With DD-PBE0 on HSE06 geometries, we obtain for P replacing C adjacent to vanadium replacing Si in 4H-carborundum (4H polytype, charge 0, spin 1, on the quasi-cubic site of C and the quasi-cubic site of Si, about C3v symmetry, nucleus: Si with 4 C at 1.84 to 1.93 Å, 2.69 Å from the atom with the most spin, mean of 3 alike) (remark: the isotropic part lacks core polarization) an isotropic ²⁹Si hyperfine coupling a of -16.0 MHz and an axial ²⁹Si hyperfine coupling b (A∥ = a + 2b) of -0.62 MHz. Calculations on the Si–Ti complex (Si_N–Ti_Si) in beta-trisilicon tetranitride [P63/m] (charge 0, spin 1/2, on the N site with 3 Si at a mean 1.73 Å, about Cs symmetry, nucleus: Si with 3 N at 1.78 to 1.79 Å, 2.5 Å from the atom with the most spin) with HSE06 hybrid DFT (remark: the isotropic part lacks core polarization) yield an isotropic ²⁹Si hyperfine coupling a of 73.5 MHz and an axial ²⁹Si hyperfine coupling b (A∥ = a + 2b) of 1.85 MHz. Calculations on the Au–Te complex (Au_Si–Te_Si) in elemental silicon (Si) (charge 0, spin 1/2, about Cs symmetry, nucleus: Si with 3 Si at 2.32 Å and 1 Au at 2.35 Å, 2.35 Å from the atom with the most spin) with HSE06 hybrid DFT (remark: rough, as it's sensitive to the k-mesh; the isotropic part lacks core polarization) yield an isotropic ²⁹Si hyperfine coupling a of 21.6 MHz and an axial ²⁹Si hyperfine coupling b (A∥ = a + 2b) of 0.68 MHz. Calculations on the Al–Hf complex (Al_Si–Hf_Si) in α-quartz silicon(IV) oxide (charge 0, spin 1/2, about C1 symmetry, nucleus: Si with 4 O at 1.60 to 1.62 Å, 5.46 Å from the atom with the most spin) with r2SCAN on HSE06 geometries (remark: HSE06, which gave the structure, may spread the hole too far; the isotropic part lacks core polarization) yield an isotropic ²⁹Si hyperfine coupling a of 1.28 MHz and an axial ²⁹Si hyperfine coupling b (A∥ = a + 2b) of -0.28 MHz. Calculations on interstitial F next to interstitial O in zinc-blende SiGe [F-43m] (an ordered alloy, charge 0, spin 1/2, about Cs symmetry, nucleus: Si with 4 Ge at 2.38 to 2.40 Å, 2.38 Å from the atom with the most spin) with r2SCAN on HSE06 geometries (remark: this charge is never the stable one; sensitive to the k-mesh; the isotropic part lacks core polarization) yield an isotropic ²⁹Si hyperfine coupling a of -24.9 MHz and an axial ²⁹Si hyperfine coupling b (A∥ = a + 2b) of -4.75 MHz.